- ordered Ta0.5Nb0.5N (space group C2): PBE average distance from N to its 5 nearest neighbors 2.151 Å
- Ta3Nb3C5N (space group C2): PBE average distance from N to its 5 nearest neighbors 2.167 Å, average distance from C to its 5 nearest neighbors 2.193 Å
- Ta3Nb3CN5 (space group Pm): r²SCAN average distance from N to its 5 nearest neighbors 2.150 Å, average distance from C to its 5 nearest neighbors 2.159 Å